[a collision-limit estimate on CCSD(T)//PBE0-D3(BJ) with Lindemann falloff] gas-phase reaction vtms → Si(CH3)3 + CH2CH, vtms: vinyltrimethylsilane, SiC5H12 (remark: not checked against measurements): log10 of an upper bound on the rate constant in s⁻¹ (300 °C, in 100 Pa of N2) = -18.9
[a collision-limit estimate on ωB97M-V//PBE0-D3(BJ) with Lindemann falloff] the gas-phase reaction Al(CH3CH(CH2)CH3)2(hfac) → Al(CH3CH(CH2)CH3)(hfac) + CH3CH(CH2)CH3, hfac: hexafluoroacetylacetonate (remark: not checked against measurements): log10 of an upper bound on the rate constant in s⁻¹ (300 °C, in 100 Pa of N2) = -0.8
[a collision-limit estimate on CCSD(T)//PBE0-D3(BJ) with Lindemann falloff] gas-phase reaction Al(N(CH3)2)2Br → Al(N(CH3)2)(CH3N)Br + CH3 (remark: not checked against measurements): log10 of an upper bound on the rate constant in s⁻¹ (300 °C, in 100 Pa of N2) = -13.3
[a collision-limit estimate on r2SCAN-D4//PBE0-D3(BJ) with Lindemann falloff] gas-phase reaction BH2Br → BHBr + H (remark: not checked against measurements): log10 of an upper bound on the rate constant in s⁻¹ (300 °C, in 100 Pa of N2) = -25.7
[a collision-limit estimate on ωB97M-V//PBE0-D3(BJ) with Lindemann falloff] gas-phase reaction CH3C(CH3)NH → CH3CNH + CH3 (remark: not checked against measurements): log10 of an upper bound on the rate constant in s⁻¹ (300 °C, in 100 Pa of N2) = -15.1
[a collision-limit estimate on PBE0-D3(BJ) with Lindemann falloff] gas-phase reaction Al(iPr-amd)(CH3)2 → Al(CH3CH(CH3)NC(CH3)NCHCH3)(CH3)2 + CH3, iPr-amd: N,N'-diisopropylacetamidinate (remark: not checked against measurements): log10 of an upper bound on the rate constant in s⁻¹ (300 °C, in 100 Pa of N2) = -8.3
[a collision-limit estimate on r2SCAN-D4//PBE0-D3(BJ) with Lindemann falloff] the gas-phase reaction Al(N(CH3)2)3 → Al(CH3NCH2)(N(CH3)2)2 + H (remark: not checked against measurements): log10 of an upper bound on the rate constant in s⁻¹ (300 °C, in 100 Pa of N2) = -14.6
[a collision-limit estimate on CCSD(T)//PBE0-D3(BJ) with Lindemann falloff] gas-phase reaction Co(CH2CHCH2)(CO)3 → Co(CO)3 + CH2CHCH2 (remark: not checked against measurements; a large T1 diagnostic; the program warned about an electronic state): log10 of an upper bound on the rate constant in s⁻¹ (300 °C, in 100 Pa of N2) = -5.4
[a collision-limit estimate on PBE0-D3(BJ) with Lindemann falloff] gas-phase reaction Co(tmeda)Cl2 → CoCl2 + tmeda, tmeda: tetramethylethylenediamine (remark: not checked against measurements): log10 of an upper bound on the rate constant in s⁻¹ (300 °C, in 100 Pa of N2) = -0.5
[a collision-limit estimate on ωB97M-V//PBE0-D3(BJ) with Lindemann falloff] gas-phase reaction Al(N(CH3)2)Cl2 → Al(N(CH3)2)Cl + Cl (remark: not checked against measurements): log10 of an upper bound on the rate constant in s⁻¹ (300 °C, in 100 Pa of N2) = -28.8
[a collision-limit estimate on PBE0-D3(BJ) with Lindemann falloff] gas-phase reaction OCHNCO → NCHO + CO (remark: not checked against measurements; the products need a change of spin): log10 of an upper bound on the rate constant in s⁻¹ (300 °C, in 100 Pa of N2) = -18.5
[a collision-limit estimate on ωB97M-V//PBE0-D3(BJ) with Lindemann falloff] the gas-phase reaction Zn(C2H5)F → ZnF + C2H5 (remark: not checked against measurements): log10 of an upper bound on the rate constant in s⁻¹ (300 °C, in 100 Pa of N2) = -8.8
[a collision-limit estimate on r2SCAN-D4//PBE0-D3(BJ) with Lindemann falloff] the gas-phase reaction Al(CH3CH(CH2)CH3)2F → Al(CH3CH(CH2)CH3)(CH3CHCH2)F + CH3 (remark: not checked against measurements): log10 of an upper bound on the rate constant in s⁻¹ (300 °C, in 100 Pa of N2) = -7.0
[a collision-limit estimate on ωB97M-V//PBE0-D3(BJ) with Lindemann falloff] gas-phase reaction CH3CHNCH3 → CH3CHN + CH3 (remark: not checked against measurements): log10 of an upper bound on the rate constant in s⁻¹ (300 °C, in 100 Pa of N2) = -9.6
[a collision-limit estimate on CCSD(T)//PBE0-D3(BJ) with Lindemann falloff] gas-phase reaction Al(N(CH3)2)2(iPr-amd) → Al(N(CH3)2)2 + iPr-amd, iPr-amd: N,N'-diisopropylacetamidinate (remark: not checked against measurements): log10 of an upper bound on the rate constant in s⁻¹ (300 °C, in 100 Pa of N2) = -24.3
[a collision-limit estimate on ωB97M-V//PBE0-D3(BJ) with Lindemann falloff] the gas-phase reaction Al(CH3CH(CH2)CH3)2Cl → Al(CH3CH(CH2)CH3)2 + Cl (remark: not checked against measurements): log10 of an upper bound on the rate constant in s⁻¹ (300 °C, in 100 Pa of N2) = -31.1
[a collision-limit estimate on ωB97M(2)//PBE0-D3(BJ) with Lindemann falloff] gas-phase reaction BHI2 → BHI + I (remark: not checked against measurements): log10 of an upper bound on the rate constant in s⁻¹ (300 °C, in 100 Pa of N2) = -19.2
[a collision-limit estimate on ωB97M(2)//PBE0-D3(BJ) with Lindemann falloff] gas-phase reaction Ru(CH3)Cp(CO)2 → RuCp(CO)2 + CH3 (remark: not checked against measurements): log10 of an upper bound on the rate constant in s⁻¹ (300 °C, in 100 Pa of N2) = -3.8
[a collision-limit estimate on ωB97M(2)//PBE0-D3(BJ) with Lindemann falloff] gas-phase reaction MoO2Br → MoO2 + Br (remark: not checked against measurements): log10 of an upper bound on the rate constant in s⁻¹ (300 °C, in 100 Pa of N2) = -22.4
[a collision-limit estimate on r2SCAN-D4//PBE0-D3(BJ) with Lindemann falloff] gas-phase reaction NiI2 → NiI + I (remark: not checked against measurements; spin-orbit coupling is treated only roughly): log10 of an upper bound on the rate constant in s⁻¹ (300 °C, in 100 Pa of N2) = -14.9
[a collision-limit estimate on r2SCAN-D4//PBE0-D3(BJ) with Lindemann falloff] gas-phase reaction Al(EtCp)Cl2 → Al(EtCp)Cl + Cl (remark: not checked against measurements): log10 of an upper bound on the rate constant in s⁻¹ (300 °C, in 100 Pa of N2) = -25.3
[a collision-limit estimate on PBE0-D3(BJ) with Lindemann falloff] gas-phase reaction Al(CH3CH(CH2)CH3)I2 → AlI2 + CH3CH(CH2)CH3 (remark: not checked against measurements): log10 of an upper bound on the rate constant in s⁻¹ (300 °C, in 100 Pa of N2) = -8.0
[a collision-limit estimate on r2SCAN-D4//PBE0-D3(BJ) with Lindemann falloff] gas-phase reaction IrCp(CO)2 → IrCp(CO) + CO (remark: not checked against measurements; a ground state's spin is unsure; the products need a change of spin): log10 of an upper bound on the rate constant in s⁻¹ (300 °C, in 100 Pa of N2) = -8.6
[a collision-limit estimate on r2SCAN-D4//PBE0-D3(BJ) with Lindemann falloff] gas-phase reaction iPr-dad → CH3CH(CH3)NCHCHNCHCH3 + CH3, iPr-dad: 1,4-diisopropyl-1,4-diazabutadiene (remark: not checked against measurements): log10 of an upper bound on the rate constant in s⁻¹ (300 °C, in 100 Pa of N2) = -2.8
[a collision-limit estimate on r2SCAN-D4//PBE0-D3(BJ) with Lindemann falloff] gas-phase reaction Al(hfac)I2 → Al(hfac)I + I, hfac: hexafluoroacetylacetonate (remark: not checked against measurements): log10 of an upper bound on the rate constant in s⁻¹ (300 °C, in 100 Pa of N2) = -8.3
[a collision-limit estimate on PBE0-D3(BJ) with Lindemann falloff] gas-phase reaction Ni(CH2CHCH2)Cp → NiCp + CH2CHCH2 (remark: not checked against measurements): log10 of an upper bound on the rate constant in s⁻¹ (300 °C, in 100 Pa of N2) = -5.9
[a collision-limit estimate on CCSD(T)//PBE0-D3(BJ) with Lindemann falloff] gas-phase reaction CH3C(CH3)NCCH → CH3CNCCH + CH3 (remark: not checked against measurements): log10 of an upper bound on the rate constant in s⁻¹ (300 °C, in 100 Pa of N2) = -16.5
[a collision-limit estimate on ωB97M-V//PBE0-D3(BJ) with Lindemann falloff] gas-phase reaction NbH3Cp2 → NbHCp2 + H2 (remark: not checked against measurements; the products need a change of spin): log10 of an upper bound on the rate constant in s⁻¹ (300 °C, in 100 Pa of N2) = 6.6
[a collision-limit estimate on ωB97M-V//PBE0-D3(BJ) with Lindemann falloff] the gas-phase reaction Ru(C2H5)Cp(CO)2 → Ru(C2H5)(CO)2 + Cp (remark: not checked against measurements; unsure, as CCSD(T) disagrees): log10 of an upper bound on the rate constant in s⁻¹ (300 °C, in 100 Pa of N2) = -13.0
[a collision-limit estimate on CCSD(T)//PBE0-D3(BJ) with Lindemann falloff] gas-phase reaction CH3CHCHN(CH3)CH3 → CH3N(CH3)CHCHCH2 + H (remark: not checked against measurements): log10 of an upper bound on the rate constant in s⁻¹ (300 °C, in 100 Pa of N2) = -15.5
[a collision-limit estimate on r2SCAN-D4//PBE0-D3(BJ) with Lindemann falloff] gas-phase reaction WOBr → WO + Br (remark: not checked against measurements; spin-orbit coupling is treated only roughly; a ground state's spin is unsure): log10 of an upper bound on the rate constant in s⁻¹ (300 °C, in 100 Pa of N2) = -28.6
[a collision-limit estimate on ωB97M-V//PBE0-D3(BJ) with Lindemann falloff] gas-phase reaction WOI4 → WI4 + O (remark: not checked against measurements; unsure, as CCSD(T) disagrees): log10 of an upper bound on the rate constant in s⁻¹ (300 °C, in 100 Pa of N2) = -29.9